With r2SCAN+rVV10, we obtain for La6Ge2PTe3 (C2/m) an ε2^inter(0.5 eV) of 0.79, an ε2^inter(0.75 eV) of 1.4, an ε2^inter(1 eV) of 6.3, an ε2^inter(1.25 eV) of 9.1, an ε2^inter(1.5 eV) of 9.0 and an ε2^inter(2 eV) of 5.8. Calculations on Cr₂O₃F (Imma) with r2SCAN+U yield a free-carrier plasma energy without interband screening of 1.69 eV, a smallest principal Drude plasma energy ħω_p of 1.42 eV, an energy of the lowest plasmon mode of 6.75 eV, a fraction of incident sunlight absorbed by an opaque specimen of 80 %, a luminous transmittance T_lum for a 10 nm thin film of 85 % and a width of the energy range where the principal components of Re ε differ in sign of 0.00 eV. Calculations on Zr2B (C2/m) with r²SCAN yield a volume-normalized absorption cross section of a small nanosphere in water (400–700 nm) of 15 μm²/μm³ and a volume-normalized absorption cross section of a small nanosphere in water (700–1350 nm) of 3.7 μm²/μm³. Calculations on HfRbH₂Cl₈ (P-1) with r2SCAN+rVV10 yield a cell volume per atom of 27.6 Å^3/atom. With HSE, we obtain for Sn₃Te₄ (C2/m) a calculated band gap Eg of 0.00 eV. With r²SCAN, we obtain for Sn₂YGe (P4/mmm) an intensity reflection coefficient at 450 nm of 69 %, an intensity reflection coefficient at 550 nm of 71 %, an intensity reflection coefficient at 633 nm of 72 % and an intensity reflection coefficient at 650 nm of 73 %. With r²SCAN, we obtain for Cm₂SnS₅ (Pbam) an electron effective mass mn* (density of states) of 0.23 mₑ, an electron effective density of states (Nc) at 300 K of 2.7e+18 per cm³, an E(next same-spin CB) − E(lowest CB) of 1.14 eV, a hole effective mass of 1.0 mₑ, a density-of-states mass md* for holes of 1.6 mₑ and an effective density of states in the valence band at 300 K of 5.2e+19 per cm³. Calculations on Ga₂ZnIr₄Sc (P4/mmm) with r²SCAN yield a worst-axis resistivity scaling figure of merit ρ0 × λ of 19.5 ×10⁻¹⁶ Ω m². With r²SCAN, we obtain for LaMg2Zn4 (I4/mmm) a volume-normalized absorption cross section of a small nanosphere in water (400–700 nm) of 11 μm²/μm³ and a volume-normalized absorption cross section of a small nanosphere in water (700–1350 nm) of 3.1 μm²/μm³. With r²SCAN, we obtain for Ti5GaGe3 (P63/mcm) an average Bader charge of Ti of 1.15 e, an average Bader charge of Ga of -0.94 e and an average Bader charge of Ge of -1.60 e. With r2SCAN+rVV10, we obtain for PaScS₄ (C2/m) a mean atoms-in-molecules (AIM) basin volume for Sc of 10.3 Å^3, a mean atoms-in-molecules (AIM) basin volume for Pa of 18.6 Å^3 and a mean atoms-in-molecules (AIM) basin volume for S of 30.4 Å^3. Calculations on SnGa₂Au₂Sr (P-3m1) with r²SCAN yield a number of electrons in occupied 5d states per Au atom of 9.6, an occupied Au 5d band centre relative to EF of -5.01 eV, a number of electrons in occupied 4s states per Ga atom of 1.5, an occupied Ga 4s band centre relative to EF of -6.13 eV, a number of electrons in occupied 4p states per Ga atom of 2.3 and an occupied Ga 4p band centre relative to EF of -3.16 eV. Calculations on Sn₂NpGaBr₈ (P2/m) with r2SCAN+rVV10 yield an electron band mass of 33.00 mₑ. Calculations on AlGa₂Cu₅ (I4/mmm) with r²SCAN yield a shortest Cu–Al bond length of 2.58 Å, a smallest copper–copper separation d_min of 2.58 Å and a shortest Cu–Ga bond length of 2.60 Å. Calculations on CuRhNiBa (R3m) with r²SCAN yield a Cu NQCC (absolute value) of 25.5 MHz and a position of the highest-frequency peak in the copper NQR spectrum of 12.8 MHz. With r²SCAN, we obtain for metamunirite (VNaO₃) a second-order elastic constant C44 of 34.6 GPa, a second-order elastic constant C55 of 15.4 GPa and a second-order elastic constant C66 of 22.0 GPa. With r²SCAN, we obtain for LaMnRuGe2 (I-4m2) a μ_0M_s of 0.35 T and a spin polarisation at the Fermi level of 36 %. With r²SCAN, we obtain for InRa₂O₃Cl (P4/nmm) a second-order elastic constant C11 of 118 GPa, a second-order elastic constant C12 of 69.0 GPa, a second-order elastic constant C13 of 40.5 GPa, a second-order elastic constant C33 of 86.2 GPa, a second-order elastic constant C44 of 26.2 GPa and a second-order elastic constant C66 of 60.2 GPa. Calculations on Pt₃PdNi₄ (P4mm) with r²SCAN yield a calculated energy gap including spin-orbit interaction of 0.00 eV. Calculations on Ag₂PtBa₃ (P2/m) with r²SCAN yield a width of the energy range where the principal components of Re ε differ in sign of 0.00 eV and an interband ε2 averaged over 800–2500 nm of 22. Calculations on Rb₅CsCl₆ (C2/m) with HSE yield a calculated Eg^dir of 6.32 eV and a calculated energy gap including spin-orbit interaction of 6.27 eV. Calculations on BaGa₂P₄O₁₄ (P-1) with HSE yield a calculated Eg^dir of 7.07 eV and a calculated energy gap including spin-orbit interaction of 6.95 eV. With r²SCAN, we obtain for In₅Pd (Pmma) an average Bader charge of Pd of -0.85 e and an average Bader charge of In of 0.17 e. With r²SCAN, we obtain for Ta₂O₅ (Pbam) a pressure coefficient of the band gap dE_g/dP of 84.9 meV/GPa, a calculated band-gap deformation potential dE_g/d ln V of -1.84 eV, a calculated direct-gap volume deformation potential aV of -1.84 eV and an inverse volume compressibility of 21.7 GPa.